At the r²SCAN+rVV10 on r²SCAN geometries level, an extra Ni atom in amorphous Nb2O5 (Fermi level at mid-gap) (remark: not checked against measurements; a learned potential made the glass) shows a most stable charge state of 2 e. At the r²SCAN+rVV10 level, a dangling bond of Si3≡Si• type near the Si(001)/Al2O3 interface (0.5 Å into the Si from interface 2, the lower (001) face of Si against Al2O3, total charge 0, reaction: Si• + HCl → Si-Cl + H) (remark: one path at one site in one model; not checked against measurements) shows a reaction energy from separated reactants to separated products of 0.17 eV.